LDA run on Ru12AlGa2 (space group I4/m, No. 87) (remark: doubtful: it includes the strain energy of another functional's geometry) finished: ΔE_mix vs. I4/m Ru4Ga and I4/m Ru4Al = -1.241 meV atom⁻¹
LDA run on Ru12Al2Ga (space group I4/m) (remark: doubtful: it includes the strain energy of another functional's geometry) finished: ΔE_mix vs. I4/m Ru4Ga and I4/m Ru4Al = -1.231 meV atom⁻¹